Calculated properties

diamond cubic Si (Fd-3m), Au on Si's site next to interstitial H, charge +1, spin 1/2, about C1 symmetry, nucleus: Si with 3 Si at 2.33 to 2.36 Å and 1 Au at 2.49 Å, with the most spin / r2SCAN on HSE06 geometries / Voronoi spin population of the atom: 0.234 electrons
low quartz (silicon(IV) oxide), nearest-neighbor Ge_Si–O_i pair, charge -1, spin 1/2, about C1 symmetry, nucleus: Si with 5 O at 1.64 to 1.79 Å, 1.7 Å from the atom with the most spin / HSE06 / Voronoi spin population of the atom: -0.015 electrons / integrated s spin density inside the atomic PAW sphere: -0.006 electrons / p-orbital spin population in the atom's PAW sphere: -0.008 electrons / N_d↑ − N_d↓ in the atom's PAW sphere: -0.001 electrons
indium gallium zinc oxide (P2/m, #10), N_i, Ga and Zn ordered in rows, charge +2, spin 1/2, about Cs symmetry, nucleus: In with 6 O at 2.11 to 2.23 Å, 4.46 Å from the atom with the most spin, mean of 2 alike / PBEsol on HSE06 geometries / Voronoi spin population of the atom: 0.001 electrons
monoclinic hafnium(IV) oxide, Fe_i, charge 0, spin 1, about C1 symmetry, nucleus: Hf with 7 O at 2.09 to 2.25 Å and 1 Fe at 2.62 Å, 2.62 Å from the atom with the most spin / PBEsol on HSE06 geometries / Voronoi spin population of the atom: -0.060 electrons
4H-carborundum, nearest-neighbor As_Si–V_Si pair, 4H polytype, charge -1, spin 1, on the quasi-cubic site of Si and the quasi-cubic site of Si, about C1 symmetry, nucleus: Si with 4 C at 1.83 to 1.90 Å, 4.92 Å from the atom with the most spin / HSE06 / Voronoi spin population of the atom: 0.007 electrons / integrated s spin density inside the atomic PAW sphere: -0.004 electrons / p-orbital spin population in the atom's PAW sphere: -0.007 electrons / N_d↑ − N_d↓ in the atom's PAW sphere: 0.011 electrons
beta-trisilicon tetranitride (P63/m, #176), Au_Si, charge 0, spin 1/2, about C1 symmetry, nucleus: Au with 4 N at 1.95 to 2.14 Å, part of the defect, 2.14 Å from the atom with the most spin / DD-PBE0 on HSE06 geometries (remark: the ground state is unsure) / Voronoi spin population of the atom: 0.281 electrons
disilicon dinitride oxide (Cmc21, #36), V_Si, charge +1, spin 1/2, about C1 symmetry, nucleus: Si with 1 O at 1.64 Å and 3 N at 1.70 to 1.72 Å, 1.64 Å from the atom with the most spin / HSE06 (remark: the state is in doubt) / Voronoi spin population of the atom: -0.016 electrons / integrated s spin density inside the atomic PAW sphere: -0.005 electrons / p-orbital spin population in the atom's PAW sphere: -0.013 electrons / N_d↑ − N_d↓ in the atom's PAW sphere: 0.001 electrons